First-principles data

compound; space group; system; functional; remark; result
adsorbed Al atom on the Lu termination of C15 Al2Lu(100); -; ideal cut, lowest-energy termination; r2SCAN meta-GGA; "not checked against measurements; uses lower magnetic states in which it wasn't relaxed; this ideal face wouldn't be stable in equilibrium"; "Vineyard attempt frequency (along the faster of two perpendicular surface axes) 34 THz; magnitude of the saddle's imaginary frequency (along the faster of two perpendicular surface axes) 3.2 THz"
Ni adatom on CsCl-structured NiAl(211) with mixed Al–Ni termination; -; ideal cut; r2SCAN meta-GGA; "not checked against measurements; its lowest form is Ni on Al's site plus Al adatom; uses lower magnetic states in which it wasn't relaxed"; "Vineyard frequency prefactor, hop along [01-1] 13 THz; unstable-mode frequency at the saddle point, [01-1] hop (magnitude) 0.8 THz"
missing Rh atom in the fcc Rh(100) surface; -; ideal cut; r2SCAN meta-GGA; "not checked against measurements; may include the magnetism of the slab's underside; uses lower magnetic states in which it wasn't relaxed"; "Vineyard prefactor 92 THz; magnitude of the imaginary frequency along the reaction coordinate at the barrier top 1.8 THz"
vacancy formed by removing one surface Al atom from Al-terminated I4/mmm Al4Ca(101); -; ideal cut, lowest-energy termination; r2SCAN meta-GGA; "not checked against measurements; this ideal face wouldn't be stable in equilibrium"; "Vineyard frequency prefactor, hop along [010] 3.0 THz; unstable-mode frequency at the saddle point, [010] hop (magnitude) 1.2 THz"
Si vacancy in the terminating Si layer of C54-structured TiSi2(111); -; top atoms shifted to the lowest form found in the cut's own cell, with a the shortest axis and c the longest; r2SCAN meta-GGA; "not checked against measurements; its lowest form is 2 × Si vacancy plus Si adatom; a lower path may exist; a lower form of the defect may exist; the path runs obliquely to this direction"; "Vineyard frequency prefactor, hop along [-110] 100 THz; unstable-mode frequency at the saddle point, [-110] hop (magnitude) 3.2 THz"
Rh adatom on the MnP-type RhSi(010) surface with mixed Rh/Si termination; -; ideal cut; r2SCAN meta-GGA; not checked against measurements; "Vineyard frequency prefactor, hop along [100] 5.6 THz; unstable-mode frequency at the saddle point, [100] hop (magnitude) 2.3 THz"
single silicon adatom on the silicon-terminated (211) face of CuAl2-structured Ta2Si; -; ideal cut; r2SCAN meta-GGA; "not checked against measurements; another, rearranged cut of this plane is lower; this ideal face wouldn't be stable in equilibrium"; "Vineyard frequency prefactor, hop along [-111] 15 THz; unstable-mode frequency at the saddle point, [-111] hop (magnitude) 3.5 THz"
rhombohedral calcium disilicide; R-3m, No. 166; silicon-site vacancy; r2SCAN meta-GGA; "not checked against measurements; a lower path may exist; an unusually large prefactor, for which the harmonic approximation is untested"; ν* (Vineyard), ∥ c 34000 THz
the Cu adatom on Al/Cu-terminated θ-CuAl2(101); -; top atoms shifted to the lowest form found in the cut's own cell; r2SCAN meta-GGA; "not checked against measurements; its lowest form is Cu on Al's site plus Al adatom; a lower path may exist; this form of the face wouldn't be stable in equilibrium; the path runs obliquely to this direction"; "harmonic TST attempt frequency for the hop across [-1-11] 11 THz; unstable-mode frequency at the saddle point, across [-1-11] (magnitude) 1.0 THz"
Ru vacancy on Ru/Si-terminated Pnma Ru2Si(010); -; ideal cut; r2SCAN meta-GGA; "not checked against measurements; a lower path may exist; may include the magnetism of the slab's underside; uses lower magnetic states in which it wasn't relaxed; this ideal face wouldn't be stable in equilibrium"; "Vineyard frequency prefactor, hop along [100] 36 THz; unstable-mode frequency at the saddle point, [100] hop (magnitude) 2.4 THz"
the Pd vacancy on Si-terminated MnP-type PdSi(001); -; ideal cut, lowest-energy termination; r2SCAN meta-GGA; "not checked against measurements; its lowest form is Si vacancy plus Pd vacancy plus Si adatom; a lower path may exist; a lower form of the defect may exist; may depend on the cell's size; this ideal face wouldn't be stable in equilibrium"; "Vineyard frequency prefactor, hop along [010] 250 THz; unstable-mode frequency at the saddle point, [010] hop (magnitude) 1.0 THz"
Hf atom adsorbed on Si-terminated C49-HfSi2(021); -; ideal cut; r2SCAN meta-GGA; "not checked against measurements; a lower path may exist; uses lower magnetic states in which it wasn't relaxed; another, rearranged cut of this plane is lower; this ideal face wouldn't be stable in equilibrium"; "harmonic TST attempt frequency for the hop across [100] 4.6 THz; unstable-mode frequency at the saddle point, across [100] (magnitude) 1.5 THz"
aluminum adatom on the L1_2-type Al3Lu(111) face terminated by both aluminum and lutetium; -; ideal cut; r2SCAN meta-GGA; "not checked against measurements; this ideal face wouldn't be stable in equilibrium"; "Vineyard prefactor 39 THz; magnitude of the imaginary frequency along the reaction coordinate at the barrier top 1.7 THz"
V_La on LaSi2(112) (ThSi2 prototype, Si termination); -; ideal cut, lowest-energy termination; r2SCAN meta-GGA; "not checked against measurements; a lower path may exist; this ideal face wouldn't be stable in equilibrium"; "harmonic TST attempt frequency for the hop across [-110] 7.4 THz; unstable-mode frequency at the saddle point, across [-110] (magnitude) 1.1 THz"
the Al vacancy on fcc Al(311); -; ideal cut; r2SCAN meta-GGA; not checked against measurements; "Vineyard frequency prefactor, hop along [0-11] 14 THz; unstable-mode frequency at the saddle point, [0-11] hop (magnitude) 1.3 THz"
Si adatom on Fe2P-structured Pd2Si(10-10) with mixed Pd–Si termination; -; ideal cut, lowest-energy termination; r2SCAN meta-GGA; "not checked against measurements; the vibrations may not be converged with the k-points; the crystal distorts easily, so it may depend on the cell; may be far off, as the crystal is nearly unstable"; Vineyard frequency prefactor, hop along [001] 1.0 THz
Ru adatom on Os2Al3-structured Ru2Al3(112) with mixed Al–Ru termination; -; ideal cut, lowest-energy termination; r2SCAN meta-GGA; "not checked against measurements; uses lower magnetic states in which it wasn't relaxed; this ideal face wouldn't be stable in equilibrium"; "Vineyard frequency prefactor, hop along [-110] 5.7 THz; unstable-mode frequency at the saddle point, [-110] hop (magnitude) 1.9 THz"
Al adatom on the Al-terminated D0_22 Al3Ti(001) surface; -; ideal cut, lowest-energy termination; r2SCAN meta-GGA; "not checked against measurements; uses lower magnetic states in which it wasn't relaxed"; "Vineyard prefactor 4.8 THz; magnitude of the imaginary frequency along the reaction coordinate at the barrier top 1.4 THz"
Pt adatom on Al/Pt-terminated fluorite PtAl2(110); -; ideal cut; r2SCAN meta-GGA; "not checked against measurements; this ideal face wouldn't be stable in equilibrium"; "Vineyard frequency prefactor, hop along [-110] 100 THz; unstable-mode frequency at the saddle point, [-110] hop (magnitude) 2.2 THz"
the Rh adatom on Al-terminated CsCl-type RhAl(111); -; ideal cut, lowest-energy termination; r2SCAN meta-GGA; "not checked against measurements; this ideal face wouldn't be stable in equilibrium"; "Vineyard prefactor 10 THz; magnitude of the imaginary frequency along the reaction coordinate at the barrier top 2.4 THz"
calcium vacancy on the calcium-terminated (010) face of CaSi in the CrB structure; -; ideal cut, lowest-energy termination; r2SCAN meta-GGA; "not checked against measurements; uses lower magnetic states in which it wasn't relaxed"; "harmonic TST attempt frequency for the hop across [001] 10 THz; unstable-mode frequency at the saddle point, across [001] (magnitude) 2.0 THz"
silicon adatom on the silicon-terminated (10-11) face of C40-phase NbSi2; -; top atoms shifted to the lowest form found in the cut's own cell; r2SCAN meta-GGA; "not checked against measurements; a lower path may exist; this form of the face wouldn't be stable in equilibrium"; "harmonic TST attempt frequency for the hop across [010] 38 THz; unstable-mode frequency at the saddle point, across [010] (magnitude) 1.6 THz"
Mo adatom on Mo/Si-terminated A15 Mo3Si(211); -; ideal cut, lowest-energy termination; r2SCAN meta-GGA; "not checked against measurements; this ideal face wouldn't be stable in equilibrium"; "Vineyard frequency prefactor, hop along [01-1] 5.0 THz; unstable-mode frequency at the saddle point, [01-1] hop (magnitude) 1.3 THz"
Al adatom on Al-terminated D513 Ni2Al3(0001); -; ideal cut, lowest-energy termination; r2SCAN meta-GGA; "not checked against measurements; uses lower magnetic states in which it wasn't relaxed; this ideal face wouldn't be stable in equilibrium"; "Vineyard prefactor 12 THz; magnitude of the imaginary frequency along the reaction coordinate at the barrier top 2.2 THz"
Mo self-adatom on the (111) face of BCC Mo; -; ideal cut; r2SCAN meta-GGA; "not checked against measurements; this ideal face wouldn't be stable in equilibrium"; "Vineyard prefactor 52 THz; magnitude of the imaginary frequency along the reaction coordinate at the barrier top 2.2 THz"
Ni adatom on the MnP-type NiSi(010) surface with mixed Ni/Si termination; -; ideal cut; r2SCAN meta-GGA; "not checked against measurements; its lowest form is Si vacancy plus Si on Ni's site plus 2 × Ni adatom; this ideal face wouldn't be stable in equilibrium"; "harmonic TST attempt frequency for the hop across [100] 0.50 THz; unstable-mode frequency at the saddle point, across [100] (magnitude) 2.9 THz"
aluminum vacancy on a D022-structured Al3Nb surface with (001) orientation and an outermost Al layer; -; ideal cut, lowest-energy termination; r2SCAN meta-GGA; "not checked against measurements; uses lower magnetic states in which it wasn't relaxed; this ideal face wouldn't be stable in equilibrium"; "Vineyard prefactor 7.1 THz; magnitude of the imaginary frequency along the reaction coordinate at the barrier top 2.5 THz"
Si vacancy on Ni/Si-terminated δ-Ni2Si(101); -; ideal cut, lowest-energy termination; r2SCAN meta-GGA; "not checked against measurements; may include the magnetism of the slab's underside; uses lower magnetic states in which it wasn't relaxed"; "Vineyard frequency prefactor, hop along [010] 8.2 THz; unstable-mode frequency at the saddle point, [010] hop (magnitude) 2.9 THz"
Hf adatom on (112)-oriented D022 Al3Hf with an outermost layer of Al; -; top atoms shifted to the lowest form found in the cut's own cell; r2SCAN meta-GGA; "not checked against measurements; its lowest form is Hf on Al's site plus Al adatom; a lower path may exist; no saddle was resolved above the path's highest minimum; the saddle point is unconfirmed; uses lower magnetic states in which it wasn't relaxed"; "Vineyard frequency prefactor, hop along [11-1] 39 THz; unstable-mode frequency at the saddle point, [11-1] hop (magnitude) 0.9 THz"
Ta atom adsorbed on Si-terminated C40-TaSi2(10-10); -; top atoms shifted to the lowest form found in the cut's own cell; r2SCAN meta-GGA; "not checked against measurements; its lowest form is Ta on Si's site plus Si adatom; a lower path may exist; uses lower magnetic states in which it wasn't relaxed; this form of the face wouldn't be stable in equilibrium"; "harmonic TST attempt frequency for the hop across [010] 6.0 THz; unstable-mode frequency at the saddle point, across [010] (magnitude) 1.6 THz"
the Al vacancy on Al/Ta-terminated D022 Al3Ta(112); -; ideal cut; r2SCAN meta-GGA; "not checked against measurements; its lowest form is Ta vacancy plus Ta on Al's site"; "harmonic TST attempt frequency for the hop across [11-1] 15 THz; unstable-mode frequency at the saddle point, across [11-1] (magnitude) 4.0 THz"
adsorbed Al atom on C2/m CuAl(11-1) with Al termination; -; top atoms shifted to the lowest form found in the cut's own cell, cell with β = 125°; r2SCAN meta-GGA; "not checked against measurements; its lowest form is Al vacancy plus 2 × Al adatom; a lower form of the defect may exist; this form of the face wouldn't be stable in equilibrium; the path runs obliquely to this direction"; "harmonic TST attempt frequency for the hop across [1-10] 160 THz; unstable-mode frequency at the saddle point, across [1-10] (magnitude) 2.6 THz"